* LiAl [I41/amd], Mg substituting for Li, under -0.75% of biaxial strain in the (001) plane, 1 in 16: DFT-PBEsol density of states N(E) averaged over approximately EF ± 0.4 eV 0.222 states/eV per atom
* MoNiSi [F4̄3m], Ni-site Cu, 1 in 8: rSCAN density of states N(E) averaged over approximately EF ± 0.4 eV 0.625 states/eV per atom, spin polarisation near the Fermi level 32.16 %, total spin magnetic moment of the cell 14.98 μB, largest local spin magnetic moment μ_spin 1.589 μB
* Cr3Si-type Nb₃Pt: DFT-PBEsol (remark: doubtful) density of states N(E) averaged over approximately EF ± 0.4 eV 1.040 states/eV per atom
* Bi2In2As3Br3 [Cm], sheet, 1 layer: r2SCAN+D4 (remark: doubtful) E_vac − E_CBM 4.75 eV